DFT-PBEsol predicts that rhombohedral Fe3TeO6 (#148) (constrained to the Mn3TeO6 lattice) (remark: doubtful: the cells may be in different spin or electronic states, so their differences needn't come from the stated change) has a net magnetic moment of 1.30 μB per atom.
HSE06@PBE gives GaB2P3 (Cmc21) (+2.4% biaxial strain in the (100) plane, other dimensions held) a calculated band gap of 0.85 eV.
DFT (r2SCAN) gives hexagonal Co7Si4 (#187) (magnetic ordering: ferromagnetic) a net magnetic moment of 0.52 μB per atom.
SevenNet-0 (machine-learned potential) predicts that trigonal KAuSeO6 (#149) has a lowest optical phonon at the zone centre (negative if imaginary) of 100.1 cm⁻¹.